gaseous GeH(OH2), name: aquahydridogermanium / ωB97M-V//ωB97X-D3(BJ) (remark: not checked against measurements) / adiabatic electron affinity (optimised anion fragmented but still loosely held together): 1.03 eV
low-density a-InGaZnO4 (ρ = 4.75 g/cm³), H atom (neighbours Ga at 1.64 Å (which has 3 O), In at 2.00 Å (4 O); nearest O at 2.61 and 2.70 Å) at an O vacancy holding two H (charge +1; as two H on metals; the missing O was bonded to 2 In and 1 Ga; nearest metals Ga at 1.7 Å, In at 2.0 Å, In at 2.4 Å, Ga at 3.3 Å and Zn at 3.9 Å) / LAK on r2SCAN geometries (remark: a learned potential made the glass; the structure isn't a minimum in HSE06; this form is never the stable one in HSE06) / ¹H isotropic hyperfine coupling constant: 17 MHz / principal hyperfine parameter A_ii of ¹H (smallest in magnitude): 13.5 MHz / intermediate-magnitude principal value of the ¹H hyperfine tensor: 15.0 MHz / ¹H A-tensor principal value (largest by absolute value): 22.6 MHz
V_O near the a-HfO2/a-SiO2 interface, 1.5 Å into the amorphous SiO2 from interface 1, total charge 0, reaction: the O vacancy + H2 → 2 H on its cations / r2SCAN + transition-state theory with a kT/h prefactor (remark: one path at one site in one model; the H2 is bound to the site; not checked against measurements) / log10(k_rev/s⁻¹) with zero-point energy correction at 125 °C: 3.3 / log10(k_rev/s⁻¹) with zero-point energy correction at 400 °C: 7.5
gas-phase reaction SiH3OCH(CH3)2 → SiHOCH(CH3)2 + H2 / CCSD(T)//PBE0-D3(BJ) (remark: the same calculation in ωB97M-V missed its lab check on main-group barriers) / activation enthalpy ΔH‡ at 298 K, one step: 264.7 kJ mol⁻¹